Within r²SCAN, TaRuBi (#216) is found to have a lowest q = 0 optical phonon frequency ν$_{opt}$ (minus sign if imaginary) of 137.1 cm-1, an average lattice thermal conductivity at 300 K of 13.44 W/mK and a Tr(κ$_{L}$)/3 at 300 K with zero isotopic mass variance of 13.51 W/mK.